## Li2ClI in I-42d, -3% biaxial strain in the (001) plane
AM05 results
average electronic part of the relative permittivity: 2.961
orientationally averaged refractive index in the long-wavelength limit: 1.721
extraordinary minus ordinary refractive index: 0.013

## triclinic K6B2As3P in No. 1
r2SCAN meta-GGA results
average electronic part of the relative permittivity: 4.228
orientationally averaged refractive index in the long-wavelength limit: 2.056

## rhombohedral Zn2AlBiO6 in No. 146
r²SCAN+D3(BJ)-ATM results
average electronic part of the relative permittivity: 4.920
orientationally averaged refractive index in the long-wavelength limit: 2.218

## monoclinic Ag3Au3H4F2 in No. 8
r2SCAN meta-GGA results
average electronic part of the relative permittivity: 9.654
orientationally averaged refractive index in the long-wavelength limit: 3.107

## orthorhombic ordered CsPbCl2.5Br0.5 in No. 38
r2SCAN meta-GGA results
average electronic part of the relative permittivity: 3.564
orientationally averaged refractive index in the long-wavelength limit: 1.888

## tetragonal K2MgGeTe4 in No. 121
DFT (PBEsol) results
remark: doubtful
average electronic part of the relative permittivity: 7.629
orientationally averaged refractive index in the long-wavelength limit: 2.762

## orthorhombic Sr2SiO4 in No. 70
DFT (PBEsol) results
average electronic part of the relative permittivity: 3.131
orientationally averaged refractive index in the long-wavelength limit: 1.769
experiment: Sr2SiO4 (monoclinic, P21/c): refractive index 1.732 (at 589 nm, middle principal value)

## monoclinic Ca3WO6 in No. 12, -1.5% strain applied along the [100] axis
DFT (PBEsol) results
average electronic part of the relative permittivity: 4.435
orientationally averaged refractive index in the long-wavelength limit: 2.106